Calculated properties

formula & symmetry & case & theory & result \\
\hline
AsTe & Fm3̄m & +0.5% uniaxial strain along [001] & PBEsol & electronic density of states near the Fermi level (within about 0.2 eV) 0.503 states/eV per atom; Fermi velocity averaged over the Fermi surface 15.62 10⁵ m/s; E_strain 0.212 meV atom⁻¹; uniaxial stress (tension positive) 0.698 GPa \\
Hf₃Ta₃Si₄ & Amm2 & +2% uniaxial strain along [100], other dimensions held & PET-OMAD-S (machine-learned potential) & E_strain 4.440 meV atom⁻¹; uniaxial stress (tension positive) 4.086 GPa \\